Calculated properties

At the PET-OMat-S (machine-learned potential) level, V2Te3 (R-3) shows a lowest q = 0 optical phonon frequency ν_opt (minus sign if imaginary) of -37.41 cm⁻¹. At the PET-OMat-S (machine-learned potential) level, Pb3Ti2S7 (I4/mmm) shows a lowest q = 0 optical phonon frequency ν_opt (minus sign if imaginary) of -147.1 cm⁻¹. According to PET-OMAD-S+D3(BJ) (machine-learned potential), wurtzite CuCl has a lowest q = 0 optical phonon frequency ν_opt (minus sign if imaginary) of 19.40 cm⁻¹. Experimentally, AgNO3 (Pbca) has a refractive index of 1.744 (293 K). At the DFT-PBE level, AgNO3 (R-3c) shows a lowest q = 0 optical phonon frequency ν_opt (minus sign if imaginary) of 34.47 cm⁻¹, a mean electronic dielectric constant ε_∞ of 3.620 and a direction-averaged n(0) of 1.903. At the GFN1-xTB (tight binding) level, SnGe3 (P63mc) (biaxial ε_∥ = +0.5%, (0001) plane) shows a lowest q = 0 optical phonon frequency ν_opt (minus sign if imaginary) of 29.41 cm⁻¹. At the DFT (r2SCAN) level, MgZn (P-6m2) (under biaxial strain of +1.5% in the (0001) plane, other dimensions fixed) shows a lowest q = 0 optical phonon frequency ν_opt (minus sign if imaginary) of 137.4 cm⁻¹. At the DFT-PBE level, NaLiV2O4 (P-3m1) shows a lowest q = 0 optical phonon frequency ν_opt (minus sign if imaginary) of 93.65 cm⁻¹. According to PBE+D3(BJ), Al2AsP (P-4m2) (uniaxially strained by +1.5% along [001]) has a lowest q = 0 optical phonon frequency ν_opt (minus sign if imaginary) of 115.6 cm⁻¹ and a mean electronic dielectric constant ε_∞ of 8.713. At the PBE+D3(BJ) level, GeSSe (P2/m) shows a lowest q = 0 optical phonon frequency ν_opt (minus sign if imaginary) of 85.78 cm⁻¹. At the GFN1-xTB (tight binding) level, Sn2Si3Ge5 (R3m) shows a lowest q = 0 optical phonon frequency ν_opt (minus sign if imaginary) of 27.71 cm⁻¹. According to DFT-PBEsol, Rb2CaH4 (I4/mmm) (-3% biaxial strain in the (110) plane, other dimensions held) has a lowest q = 0 optical phonon frequency ν_opt (minus sign if imaginary) of 59.83 cm⁻¹. At the PET-MAD-S 1.6+D3(BJ) (machine-learned potential) level, MoWS4 (P-6m2) (biaxial ε_∥ = -2%, (0001) plane) shows a lowest q = 0 optical phonon frequency ν_opt (minus sign if imaginary) of 24.74 cm⁻¹. At the PET-OMat-S (machine-learned potential) level, K3ErI6 (Fm-3m) shows a lowest q = 0 optical phonon frequency ν_opt (minus sign if imaginary) of -48.71 cm⁻¹. According to DFT-PBEsol, ZrTiN2 (P-6m2) (biaxial ε_∥ = -1.5%, (0001) plane) has a lowest q = 0 optical phonon frequency ν_opt (minus sign if imaginary) of 220.5 cm⁻¹. At the DFT-PBEsol level, V2SeS (P-6m2) shows a lowest q = 0 optical phonon frequency ν_opt (minus sign if imaginary) of 205.0 cm⁻¹. At the DFT-PBEsol level, YAlN2 (P4/mmm) shows a lowest q = 0 optical phonon frequency ν_opt (minus sign if imaginary) of -308.8 cm⁻¹. At the PET-OMat-S (machine-learned potential) level, Si3C2Sn (I-4m2) shows a lowest q = 0 optical phonon frequency ν_opt (minus sign if imaginary) of 42.94 cm⁻¹. According to DFT-PBEsol, Ga2AlN3 (Imm2) (-1% uniaxial strain along [010]) has a lowest q = 0 optical phonon frequency ν_opt (minus sign if imaginary) of 172.0 cm⁻¹, a mean electronic dielectric constant ε_∞ of 5.421 and a direction-averaged n(0) of 2.328. At the DFT-PBE level, a sheet of WTe2 (in-plane uniaxial ε = +1.6%, ⊥ shortest lattice translation) shows a lowest q = 0 optical phonon frequency ν_opt (minus sign if imaginary) of 117.2 cm⁻¹. At the MACE-MPA-0 (machine-learned potential) level, TiVC2 (P4/mmm) shows a lowest q = 0 optical phonon frequency ν_opt (minus sign if imaginary) of 241.3 cm⁻¹. According to PET-OMat-S (machine-learned potential), Ti3MoSi4 (Pmmm) has a lowest q = 0 optical phonon frequency ν_opt (minus sign if imaginary) of -44.67 cm⁻¹. At the DFT-PBE level, a sheet of BiSbSeTe2 (biaxial strain ε_∥ = +1%) shows a lowest q = 0 optical phonon frequency ν_opt (minus sign if imaginary) of 35.23 cm⁻¹. At the PBE+D3(BJ) level, rock-salt InTe (uniaxially strained by -1% along [001]) shows a lowest q = 0 optical phonon frequency ν_opt (minus sign if imaginary) of 84.90 cm⁻¹. At the EAM (force field) level, Ti2Ag (I4/mmm) (uniaxial [110] strain of +3%, laterally clamped) shows a lowest q = 0 optical phonon frequency ν_opt (minus sign if imaginary) of 100.2 cm⁻¹. At the PET-OMat-S+D3(BJ) (machine-learned potential) level, InGaSeTe (P-6m2) shows a lowest q = 0 optical phonon frequency ν_opt (minus sign if imaginary) of 17.45 cm⁻¹. According to DFT-PBE, LuScF6 (P-3m1) has a lowest q = 0 optical phonon frequency ν_opt (minus sign if imaginary) of -45.14 cm⁻¹. At the DFT-PBEsol level, Ge9Si (I-4m2) ([001], [100] shear strain component = +3.6%) shows a lowest q = 0 optical phonon frequency ν_opt (minus sign if imaginary) of 60.70 cm⁻¹. According to MACE-MPA-0 (machine-learned potential), CoAgCu2 (P6/mmm) has a lowest q = 0 optical phonon frequency ν_opt (minus sign if imaginary) of -71.09 cm⁻¹. At the PET-MAD-S 1.6+D3(BJ) (machine-learned potential) level, YGaAl2N4 (Pmm2) shows a lowest q = 0 optical phonon frequency ν_opt (minus sign if imaginary) of -92.45 cm⁻¹. At the DFT-PBE level, YInN2 (R-3m) shows a lowest q = 0 optical phonon frequency ν_opt (minus sign if imaginary) of 101.8 cm⁻¹, a mean electronic dielectric constant ε_∞ of 8.951 and a direction-averaged n(0) of 2.992. According to SevenNet-l3i5 (machine-learned potential), PtAuCu2Zn4 (Pmmm) has a lowest q = 0 optical phonon frequency ν_opt (minus sign if imaginary) of 58.22 cm⁻¹. At the PBE+D3(BJ) level, AlB2N3 (P63/mmc) (at 3 gigapascals) shows a lowest q = 0 optical phonon frequency ν_opt (minus sign if imaginary) of -334.0 cm⁻¹.